glassy Si<sub>0.6</sub>P<sub>0.24</sub>B<sub>0.16</sub>O<sub>2.04</sub> was studied in r2SCAN+rVV10 (remark: a learned potential made the glass), where its mass density (ρ) equals 2.314 g cm⁻³, its modulus of elasticity equals 57.583 GPa, its mean cationic coordination number ⟨CN⟩ equals 3.890, its average bond length equals 1.573 Å and its E<sub>form</sub> equals -2.704 eV per atom.
amorphous Ge45Si12Se25Te18 was studied in r2SCAN+rVV10 (remark: a learned potential made the glass), where its mass density (ρ) equals 4.762 g cm⁻³, its modulus of elasticity equals 37.731 GPa, its CN_avg equals 3.137, its average bond length equals 2.500 Å and its E<sub>form</sub> equals -0.029 eV per atom.
glassy Ta<sub>0.57</sub>Hf<sub>0.23</sub>Nb<sub>0.2</sub>O<sub>2.385</sub> was studied in r2SCAN+rVV10 (remark: a learned potential made the glass), where its mass density (ρ) equals 7.317 g cm⁻³, its modulus of elasticity equals 103.146 GPa, its mean cationic coordination number ⟨CN⟩ equals 5.897, its average bond length equals 2.005 Å and its E<sub>form</sub> equals -3.126 eV per atom.
amorphous Si60Y40 oxide was studied in a learned potential, where its mass density (ρ) equals 3.482 g cm⁻³, its total atomic number density equals 72.298 atoms/nm³ and its mean cationic coordination number equals 5.013.
Within r2SCAN+rVV10, glassy Ta<sub>0.8</sub>Si<sub>0.15</sub>Nb<sub>0.05</sub>O<sub>2.425</sub> (remark: a learned potential made the glass) is found to have a mass density (ρ) of 6.486 g cm⁻³, a modulus of elasticity of 86.164 GPa, a mean cationic coordination number ⟨CN⟩ of 5.301, an average bond length of 1.909 Å and an E<sub>form</sub> of -2.998 eV per atom.
non-crystalline 20.1La2O3–35.1GeO2–35.1TiO2–9.7Ta2O5 (mol%) was studied in r2SCAN+rVV10 (remark: a learned potential made the glass), where its mass density (ρ) equals 5.616 g cm⁻³, its modulus of elasticity equals 92.109 GPa, its mean cationic coordination number ⟨CN⟩ equals 5.922, its average bond length equals 2.151 Å and its E<sub>form</sub> equals -3.022 eV per atom.
Within r2SCAN+rVV10, amorphous Zr50Bi40Nb10 oxide (remark: a learned potential made the glass) is found to have a mass density (ρ) of 6.79 g cm⁻³.
Within r2SCAN+rVV10, glassy Sb<sub>31</sub>Se<sub>7</sub>Te<sub>62</sub> (remark: a learned potential made the glass) is found to have a mass density (ρ) of 5.826 g cm⁻³, a modulus of elasticity of 21.040 GPa, a CN_avg of 2.593, an average bond length of 2.867 Å and an E<sub>form</sub> of 0.003 eV per atom.